DFT results

| compound | space group | case | theory | remark | me* [m0] | experiment |
|---|---|---|---|---|---|---|
| PbGeTi2O6 | P4/mmm | P = 5 GPa | LDA | doubtful | 0.60 | - |
| Al2InN3 | Cmc21 | - | GGA-PBE | - | 0.25 | - |
| KCsTeCl6 | F-43m | -1% [110] uniaxial strain | GGA-PBE | doubtful | 0.67 | - |
| In2Sc5N7 | C2/m | - | GGA-PBE | - | 0.41 | - |
| Ge3Si3N8 | R3 | - | GGA-PBE | - | 0.36 | - |
| cubic ZrBaO3 | - | - | GGA-PBE | - | 0.50 | - |
| ScAl2InO6 | R3 | - | GGA-PBE | - | 0.40 | - |
| brookite (TiO2) | - | (010) plane strained biaxially by -0.8% | GFN1-xTB (tight binding) | doubtful | 2.76 | unstrained TiO2 (anatase, I41/amd): electron mass 1 m_e (single crystal) |